{"compound": "dimerized Si(100)-(2×1) with one terminal Si-H bond per dimer atom", "system": "etch step (*Si)2(*SiH)CF + HF(g) → (*Si)2CHF + *SiHF (HF breaking the C-Si dimer bond; C in place of the reacting Si atom), 1.18 nm² slab model", "method": "r2SCAN+rVV10", "out-of-plane dipole change per cell at the transition state (relative to the surface before reaction, positive outwards) [e Å]": -0.10, "Hirshfeld atomic charge q(C) of the reacting atom at the TS [e]": -0.13, "Hirshfeld atomic charge q(Si) of the reacting atom at the TS [e]": 0.20, "Hirshfeld atomic charge q(F) of the reacting atom at the TS [e]": -0.16, "Hirshfeld atomic charge q(H) of the reacting atom at the TS [e]": 0.08, "Δμz per cell (surface with adsorbed products − initial surface, z pointing out of the surface) [e Å]": -0.01}